## CdKSb (space group P4/nmm), barium on the potassium site
HSE results
remark: further charges may be stable
(0/+) thermodynamic transition level above the valence band edge: 0.36 eV
(0/+) thermodynamic transition level below the conduction band edge: 0.01 eV

## EuLi2GeS4 (space group I-42m), (101) facet, top layer half a plane of Eu, then S, from the bulk band edges
HSE results
ionization potential: 4.27 eV

## Ba2DySbO6 (space group Fm-3m), Dy on Ba's site, in the growth that favours it most
r²SCAN with HSE06 band edges results
remark: further charges may be stable
defect formation enthalpy with the Fermi energy at midgap: 1.83 eV

## cubic Y2O3 (space group Ia-3), Al on Y's site next to interstitial H
PBE0 results
association energy ((Al_Y-H_i)•• from Al_Y• + H_i•, positive = bound): 0.38 eV
association energy ((Al_Y-H_i)• from Al_Y× + H_i•, positive = bound): 0.59 eV
association energy ((Al_Y-H_i)′ from Al_Y× + H_i′, positive = bound): -0.09 eV